Computed values

Formula  Symmetry  System  Functional  Remark  Result
gas-phase ion-pair formation e⁻ + GaF3(NCMe) → GaF3⁻ + MeCN⁺ + e⁻  -  NCMe: acetonitrile  ωB97M-V//ωB97X-D3(BJ)  not checked against measurements  thermochemical threshold at 0 K 11.17 eV
monoclinic HfO2  -  arsenic dopant on a hafnium site, charge -1, atom: As with 3 O at 1.83 to 1.87 Å, part of the defect  HSE06 ΔSCF on r²SCAN geometries  such values missed their lab check  As 3d core-level binding energy shift relative to substitutional As on the Hf site in charge state +1 -1.79 eV
Ti-site Au in amorphous Ti42C17N41  -  averaged over the different sites  r²SCAN  not checked against measurements; a learned potential made the glass; some hops differ from the host atom's; some hops don't start from their lowest state; only 2 sites gave a value; sites were chosen for an easy hop of the host's atom  relative activation energy for vacancy hopping vs Ti (barrier difference less binding) -1.62 eV
amorphous-phase InGaZnO4  -  H atom (neighbours Ga at 1.63 Å (which has 3 O), Zn at 1.77 Å (3 O); nearest O at 2.70 and 2.71 Å) at an O vacancy holding one H (charge 0; as H on metal; the missing O was bonded to 2 Ga and 1 Zn; nearest metals Zn at 1.8 Å, Ga at 1.9 Å, Ga at 1.9 Å, Zn at 3.2 Å and In at 3.3 Å)  r²SCAN  not checked against measurements; a learned potential made the glass; it may ionize in a larger cell; this form is never the stable one in HSE06  one-third of the trace of the ¹H hyperfine tensor 100 MHz; smallest-magnitude eigenvalue of the ¹H hyperfine matrix 96.0 MHz; ¹H HFCC (intermediate-magnitude principal component) 99.0 MHz; ¹H HFCC (largest-magnitude principal component) 105 MHz
PF3-covered Al/Co-terminated CoAl(110)  -  in-plane cell area 0.91 nm²  rev-vdW-DF2  not checked against measurements  mean adsorption energy per adsorbate at 1.1 per nm² (negative values mean binding) -1.94 eV; mean adsorption energy per adsorbate at 2.2 per nm² (negative values mean binding) -1.96 eV; mean adsorption energy per adsorbate at 3.3 per nm² (negative values mean binding) -1.95 eV; mean adsorption energy per adsorbate at 4.4 per nm² (negative values mean binding) -1.95 eV; mean adsorption energy per adsorbate at 5.5 per nm² (negative values mean binding) -1.62 eV
Si-I  -  complex of substitutional aluminum and substitutional indium, charge -1, spin 1/2, about C3v symmetry, nucleus: Si with 4 Si at 2.34 to 2.36 Å, 6.17 Å from the atom with the most spin, mean of 3 alike  DD-PBE0 on HSE06 geometries  -  site spin magnetisation (Voronoi-cell integration) 0.026 electrons
elementary step Mo(NH2)* → Mo(NH)* + H* on β-Mo2N(001) (Mo/N termination)  -  -  optB88-vdW//rev-vdW-DF2  this method puts whole depositions too far uphill; the program warned about an electronic state  reaction energy for separately adsorbed reactants and products 0.13 eV
Al2O3  R-3c  corundum-type structure, in shear on (0001) along [1-100], other stresses relaxed  HSE06 on r²SCAN geometries  on a coarse k-mesh that may miss the band edges  bandgap at the r2SCAN peak stress 7.20 eV
the gas-phase reaction cyclo[CH(CH2CH3)CH2CH2CH2CH2CH2] → cyclo[C(CH2CH3)CH2CH2CH2CH2CH] + H2  -  -  r²SCAN+rVV10//ωB97M-V  the same calculation in ωB97M-V missed its lab check on main-group barriers  activation enthalpy at 298 K (one step) 415.5 kJ mol⁻¹
isolated neutral B–Ir diatomic system  -  lowest-energy state found, classical scattering from the repulsive branch, B incident on Ir at rest, as a function of laboratory energy  scalar-relativistic r²SCAN  not checked against measurements  nuclear stopping cross section at 106 eV 26.5 eV Å²; nuclear stopping cross section at 317 eV 47.8 eV Å²; nuclear stopping cross section at 1056 eV 77.6 eV Å²; nuclear stopping cross section at 3169 eV 107 eV Å²
interstitial C near the interface of SiO2 with the polar 4H-SiC faces, (0001) and (000-1)  -  Δz = 0.5 Å into 4H-SiC from interface 1 (SiO2 on the (0001) Si face), bonded to 2 C + 1 Si when q = +2 and to 1 C + 3 Si when q = -2  r²SCAN  one site in one model; the same calculation in HSE06 missed its lab check  effective correlation energy U (negative for negative-U behavior), charge state +1 0.63 eV
C-substituted Pca2₁ ZrO2, 6.25% of cation sites  -  mechanically free, single Zr30C2O64 SQS, monodomain, long axis as 1, polarization as 3, sign of P taken from the fluorite reference  DFT-LDA  not checked against measurements  piezoelectric stress coefficient e33 -0.95 C m⁻²; piezoelectric stress coefficient e31 -0.79 C m⁻²; piezoelectric stress coefficient e32 -1.14 C m⁻²; piezoelectric stress coefficient e15 -0.09 C m⁻²; piezoelectric stress coefficient e24 0.63 C m⁻²
gas-phase reaction Ta(CH3O)5 → Ta(CH3O)3(HCHO) + CH3OH  -  -  transition-state theory on ωB97M(2)//PBE0-D3(BJ) with Lindemann falloff  the same calculation in ωB97M-V missed its lab check on main-group rates  log10 k (s⁻¹) at 300 °C in 100 Pa N2 -5.0
Si at the Σ13 (31-40)[0001] symmetric tilt grain boundary in hcp Ru  -  one solute atom per 0.83 nm²  RPBE  the same calculation in r2SCAN missed its lab check  min E_seg vs. substitutional solute in bulk Ru (E_seg < 0: segregation favored) -1.36 eV
H at the Σ7 (321)[-111] symmetric tilt grain boundary in fcc Cu  -  most stable site, one solute atom per 0.96 nm²  r²SCAN  -  r_min(H–Cu) measured from the solute 1.68 Å; net atomic charge of the H solute (Bader) -0.28 e; H solute Voronoi volume 7.5 Å³
amorphous In-Ga-Zn oxide (In:Ga:Zn = 4:1:1)  -  Zn atom (bonded to 4 O; 2.83 Å from the defect) at interstitial H (charge -1; as H on metal; nearest metals In at 1.8 Å, In at 2.1 Å, Zn at 2.2 Å, Zn at 2.8 Å and Ga at 3.0 Å)  r²SCAN  not checked against measurements; a learned potential made the glass; the structure isn't a minimum in HSE06; usually not the lowest form at this charge; without the cell's charged background, about 0.2 eV higher per unit of positive charge; with the core hole its sign may differ  initial-state zinc 1s core-electron binding energy minus its mean value in the film without defects -0.25 eV; Zn 1s binding energy shift in the initial-state approximation, relative to the same atom without the defect 0.02 eV